When MgCdZn2O4 (Cm) (+1% (001) biaxial strain) is calculated with MACE-MPA-0 (machine-learned potential), the V/N is 14 Å³ per atom.
We ran DFT (LDA) on InGaTe3 (Cm) and found that its E_form is -0.2 eV/atom.
We ran DFT (LDA) on MoFeGa2Ge2 (P-4m2) (-0.8% strain applied along the [100] axis) and found that its unit-cell parameter c is 5.775 Å, its density is 7.976 g/cm³, its mean nearest-neighbor separation is 2.489 Å, its shortest Fe–X distance (X in the first shell) is 2.538 Å, its maximum first-shell Fe–neighbour separation r_max is 2.805 Å and its average lateral strain is 0.308 %.
When SrPbTi2O6 (P4/mmm) is calculated with GLLB-SC, the computed direct band gap is 3.788 eV.
We ran SevenNet-l3i5 (machine-learned potential) on SiGe7 (Pmm2) and found that its V/N is 23 Å³ per atom.
When InAl2N3 (Immm) is calculated with DFT (r2SCAN), the average electron effective mass is 0.36 m₀.
When MnFeCo3Ni3 (P-4m2) (-1% (001) biaxial strain) is calculated with SevenNet-l3i5 (machine-learned potential), the E_strained − E_unstrained is 1.498 meV/atom and the direction-averaged in-plane stress σip (positive for tension) is -2.203 GPa.
We ran PET-OMAD-S (machine-learned potential) on CdPbSSe (R3m) (+2% (10-10) biaxial strain) and found that its E_strained − E_unstrained is 4.826 meV/atom and its direction-averaged in-plane stress σip (positive for tension) is 1.602 GPa.
We ran DFT-PBEsol on InB3P4 (P-43m) (remark: doubtful) and found that its Hill shear modulus is 71.24 GPa, its Young's modulus E in the Hill approximation is 179.7 GPa, its elastic constant C11 is 207.3 GPa, its elastic constant C12 is 84.21 GPa, its elastic constant C44 is 78.54 GPa and its Poisson's ratio (Voigt–Reuss–Hill average) is 0.261.
We ran PET-MAD-S 1.6 (machine-learned potential) on AgCu2AuSn2 (I4mm) and found that its bulk elastic modulus is 85 GPa.
When Co2Al13Zn (Amm2) is calculated with DFT-PBE, the V/N is 15 Å³ per atom.
When LaYAl2O6 (R32) (+2.4% strain applied along the [11-20] axis) is calculated with DFT-PBEsol, the V/N is 11 Å³ per atom.
We ran DFT (r2SCAN) on Sn2GeTe3 (P-3m1) (+1% strain applied along the [0001] axis) (remark: doubtful) and found that its E_strained − E_unstrained is 0.408 meV/atom.
We ran DFT-PBE on Ru2Rh (Cmcm) (-3% (100) biaxial strain) and found that its density of states N(E) averaged over approximately EF ± 0.2 eV is 0.803 states/eV per atom.
We ran DFT-PBE on CuGaO2 (Pna21) and found that its E_form is -1.2 eV/atom.
When InGaO3 (Cm) (-1.6% strain applied along the [001] axis) is calculated with DFT (r2SCAN), the average electron effective mass is 0.22 m₀.
When Cs2LiSbI6 (Fm-3m) (+0.75% (001) biaxial strain) is calculated with DFT-PBEsol (remark: without LO-TO splitting), the highest optical phonon frequency at Γ is 215 cm^-1.
When a 2D sheet of ScSbSeTe2 (biaxial strain ε∥ = +2.4%) is calculated with PET-OMAD-S (machine-learned potential), the E_strained − E_unstrained is 7.022 meV/atom and the mean in-plane stress (σxx + σyy)/2 (negative in compression) is 1.573 N/m.
We ran rev-vdW-DF2 on Sn3Si2C3 (P3m1) and found that its density of states N(E) averaged over approximately EF ± 0.2 eV is 0.252 states/eV per atom.
We ran DFT-PBEsol on ErNb (P-6m2) (on the lattice of ErHf) and found that its density of states N(E) averaged over approximately EF ± 0.2 eV is 4.177 states/eV per atom, its Fermi-surface average of vF is 1.000 10⁵ m/s, its degree of spin polarisation around EF is -66.01 % and its largest atomic spin magnetic moment is 2.501 μ_B.
We ran WC on LaRh3B (Pm-3m) (+2.25% strain applied along the [001] axis) and found that its density of states N(E) averaged over approximately EF ± 0.2 eV is 0.749 states/eV per atom, its E_strained − E_unstrained is 5.798 meV/atom and its longitudinal stress in uniaxial tension (+) or compression (−) is 5.137 GPa.
When Ba3TaTi2O9 (P4/mmm) is calculated with SevenNet-l3i5 (machine-learned potential), the Hill shear modulus is 85.10 GPa, the Young's modulus E in the Hill approximation is 211.7 GPa, the elastic constant C11 is 278.7 GPa, the elastic constant C12 is 99.33 GPa, the elastic constant C13 is 83.01 GPa and the elastic constant C33 is 183.1 GPa.
We ran DFT-PBE on TaNbN2 (P3m1) and found that its lattice parameter a is 3.169 Å, its unit-cell parameter c is 6.060 Å, its density is 9.511 g/cm³ and its mean nearest-neighbor separation is 1.983 Å.
When MgZn3F8 (Immm) is calculated with DFT-PBE, the V/N is 12 Å³ per atom.